Formula & Symmetry & System & Functional & Remark & Result & experiment \\
\hline
Cu2ZnSiS4 & Pmn21 & - & GW (G0W0 from r2SCAN) & - & theoretical widest DOS gap near the Fermi level E$_{F}$ 2.221 eV; theoretical E$_{LUMO}$ − E$_{HOMO}$ 2.221 eV & band gap = 3.04 eV (orthorhombic, wurtzite-derived) \\
Na₂MnSnSe₄ & P4̄ & Cuᵢ⁰ center, 32-atom host supercell & PBEsol & doubtful: the moment doesn't fit the electron count, so bands are partly filled on this k-mesh & total magnetization of the cell 0.867 μ_B; largest local magnetic moment (spin contribution) 4.118 μ_B & - \\